Calculated properties

a-Te-Se-Si (26.9 at.% Se and 16 at.% Si, balance Te) by a learned potential => density 4.631 g/cm^3, atomic number density 28.285 atoms/nm³, average coordination 2.455
Co-Y-Fe metallic glass (22 at.% Y and 18 at.% Fe, balance Co) by r2SCAN meta-GGA (remark: a learned potential made the glass) => density 7.10 g/cm^3
a-Te-Sb-Ge (37 at.% Sb and 6 at.% Ge, balance Te) by r2SCAN+rVV10 (remark: a learned potential made the glass) => density 5.80 g/cm^3
a-Si31.7Y10O18.1N40.2 by r2SCAN+rVV10 (remark: a learned potential made the glass) => density 3.578 g/cm^3, elastic modulus 160.618 GPa, avg. CN of cations 4.538, mean nearest-neighbour bond distance 1.938 Å, formation energy -1.847 eV/atom
Co-B-Cr-Al metallic glass (25 at.% B, 16 at.% Cr and 8 at.% Al, balance Co) by r2SCAN meta-GGA (remark: a learned potential made the glass) => density 7.197 g/cm^3, mean coordination number ⟨r⟩ 12.015, mean nearest-neighbour bond distance 2.420 Å, formation energy -0.005 eV/atom
a-Ta-Ge-Bi-O (cation ratio Ta:Ge:Bi = 77:13:10) by r2SCAN+rVV10 (remark: a learned potential made the glass) => density 7.223 g/cm^3, elastic modulus 83.396 GPa, avg. CN of cations 5.500, mean nearest-neighbour bond distance 1.982 Å, formation energy -2.745 eV/atom
amorphous tantalum hafnium oxide (Ta0.74Hf0.26O2.37) by r2SCAN+rVV10 (remark: a learned potential made the glass) => density 8.025 g/cm^3, elastic modulus 106.188 GPa, avg. CN of cations 5.866, mean nearest-neighbour bond distance 2.003 Å, formation energy -3.188 eV/atom
amorphous Ta68Ge24Te8 oxide by r2SCAN+rVV10 (remark: a learned potential made the glass) => density 6.554 g/cm^3, elastic modulus 80.331 GPa, avg. CN of cations 5.142, mean nearest-neighbour bond distance 1.917 Å, formation energy -2.605 eV/atom
Zr-B metallic glass (22 at.% B, balance Zr) by r2SCAN meta-GGA (remark: a learned potential made the glass) => density 6.291 g/cm^3, mean coordination number ⟨r⟩ 11.71, mean nearest-neighbour bond distance 3.002 Å, formation energy -0.118 eV/atom
amorphous Sn42Zn27Al25Ga6 oxide by r2SCAN+rVV10 (remark: a learned potential made the glass) => density 5.548 g/cm^3, elastic modulus 121.251 GPa, avg. CN of cations 5.069, mean nearest-neighbour bond distance 1.979 Å, formation energy -2.084 eV/atom
a-Zr21.3Al18.2O41.8N18.8 by r2SCAN+rVV10 (remark: a learned potential made the glass) => density 4.656 g/cm^3, elastic modulus 154.364 GPa, avg. CN of cations 5.381, mean nearest-neighbour bond distance 2.040 Å, formation energy -2.800 eV/atom
amorphous silicon aluminum calcium germanium oxide (Si0.63Al0.17Ca0.1Ge0.1O1.815) by r2SCAN+rVV10 (remark: a learned potential made the glass) => density 2.59 g/cm^3
a-IGZO (Zn:Ga:In = 41:32:27) by r2SCAN+rVV10 (remark: a learned potential made the glass) => density 5.82 g/cm^3
Fe-B-C-Co metallic glass (17 at.% B, 9 at.% C and 8 at.% Co, balance Fe) by r2SCAN meta-GGA (remark: a learned potential made the glass) => density 7.33 g/cm^3
amorphous aluminum yttrium zirconium lanthanum oxide (Al0.62Y0.15Zr0.13La0.1O1.565) by r2SCAN+rVV10 (remark: a learned potential made the glass) => density 4.14 g/cm^3
amorphous Si91Sc9 oxide by a learned potential => density 2.283 g/cm^3, atomic number density 66.728 atoms/nm³, cation coordination number (average) 4.081
a-Te-Se-Sb (32 at.% Se and 31 at.% Sb, balance Te) by r2SCAN+rVV10 (remark: a learned potential made the glass) => density 5.538 g/cm^3, elastic modulus 21.100 GPa, mean coordination number ⟨r⟩ 2.575, mean nearest-neighbour bond distance 2.766 Å, formation energy -0.069 eV/atom
amorphous Fe77B12Zr11 by r2SCAN meta-GGA (remark: a learned potential made the glass) => density 7.33 g/cm^3
a-Ge-Se-Si (33 at.% Se and 27 at.% Si, balance Ge) by r2SCAN+rVV10 (remark: a learned potential made the glass) => density 4.228 g/cm^3, elastic modulus 55.169 GPa, mean coordination number ⟨r⟩ 3.333, mean nearest-neighbour bond distance 2.410 Å, formation energy -0.047 eV/atom
amorphous Si72Ge28 oxide by r2SCAN+rVV10 (remark: a learned potential made the glass) => density 2.692 g/cm^3, elastic modulus 65.829 GPa, avg. CN of cations 4.010, mean nearest-neighbour bond distance 1.657 Å, formation energy -2.623 eV/atom
amorphous Ge17In11Te46Se26 by r2SCAN+rVV10 (remark: a learned potential made the glass) => density 5.275 g/cm^3, elastic modulus 20.940 GPa, mean coordination number ⟨r⟩ 2.803, mean nearest-neighbour bond distance 2.658 Å, formation energy -0.133 eV/atom
amorphous Si66La24Sr10 oxide by r2SCAN+rVV10 (remark: a learned potential made the glass) => density 3.670 g/cm^3, elastic modulus 69.055 GPa, avg. CN of cations 4.963, mean nearest-neighbour bond distance 2.045 Å, formation energy -3.224 eV/atom
a-Si32.9La2.5O54.9N9.7 by a learned potential => density 2.671 g/cm^3, atomic number density 70.497 atoms/nm³, cation coordination number (average) 4.161
amorphous Fe56Co27B17 by r2SCAN meta-GGA (remark: a learned potential made the glass) => density 7.693 g/cm^3, mean coordination number ⟨r⟩ 12.27, mean nearest-neighbour bond distance 2.476 Å, formation energy 0.027 eV/atom
amorphous tin indium silicon oxide (Sn0.38In0.35Si0.27O1.825) by r2SCAN+rVV10 (remark: a learned potential made the glass) => density 5.57 g/cm^3
Fe-Co-Al-B metallic glass (20 at.% Co, 16 at.% Al and 15 at.% B, balance Fe) by r2SCAN meta-GGA (remark: a learned potential made the glass) => density 6.77 g/cm^3
amorphous hafnium titanium silicon yttrium oxide (Hf0.37Ti0.29Si0.17Y0.17O1.915) by r2SCAN+rVV10 (remark: a learned potential made the glass) => density 6.085 g/cm^3, elastic modulus 127.070 GPa, avg. CN of cations 5.861, mean nearest-neighbour bond distance 2.049 Å, formation energy -3.507 eV/atom
a-Te-Se-Ge-Si (16 at.% Se, 11 at.% Ge and 5 at.% Si, balance Te) by r2SCAN+rVV10 (remark: a learned potential made the glass) => density 5.171 g/cm^3, elastic modulus 17.916 GPa, mean coordination number ⟨r⟩ 2.407, mean nearest-neighbour bond distance 2.637 Å, formation energy 0.006 eV/atom
amorphous boron silicon aluminum oxide (B0.37Si0.37Al0.26O1.685) by r2SCAN+rVV10 (remark: a learned potential made the glass) => density 2.190 g/cm^3, elastic modulus 53.008 GPa, avg. CN of cations 3.675, mean nearest-neighbour bond distance 1.586 Å, formation energy -2.842 eV/atom
amorphous Al61Ba39 oxynitride with 17% N by r2SCAN+rVV10 (remark: a learned potential made the glass) => density 4.27 g/cm^3
amorphous tin gallium silicon zinc oxide (Sn0.51Ga0.27Si0.12Zn0.1O1.765) by r2SCAN+rVV10 (remark: a learned potential made the glass) => density 5.70 g/cm^3
Fe-P-W metallic glass (18 at.% P and 7 at.% W, balance Fe) by r2SCAN meta-GGA (remark: a learned potential made the glass) => density 8.25 g/cm^3